Computed values

LiFeTi2O6 (R3), neutral missing O atom (v(O)) (site 2 of 2), relative to the pure elements, supercell of 40 atoms; DFT (PBEsol) (remark: not the ground state); E_f 3.46 eV
La2Cu3Ge (Fmmm), neutral Cu vacancy (site 2 of 2), 36-atom cell, from the pure elements; rev-vdW-DF2 (remark: doubtful: it includes the strain energy of another functional's geometry); E_f 0.92 eV